According to PET-MAD-S 1.6+D3(BJ) (machine-learned potential), trigonal palladium dioxide (P-3m1) has a C44 of 26.00 GPa and a polycrystalline Poisson's ratio ν (Hill average) of 0.241.